Calculated properties

- bare NiSi(010), in the setting Pnma, whose b is the shortest axis, surface Si atom (bonded to 3 Ni, and to F and N of the adsorbate; 0.3 Å above the adsorbate-free surface's top heavy atom) beside reacted NF3 (split into N (on Ni and Si) and 3 × F (on Si)), coverage 0.89 per nm²: r2SCAN+rVV10 (remark: the thin slab distorts; the surface is metastable, as it has a lower form; other products may be lower) shortest bond length Si-Ni 2.37 Å, longest bond length Si-Ni 2.43 Å, bond length Si-F (to the adsorbate) 1.60 Å, bond length Si-N (to the adsorbate) 1.76 Å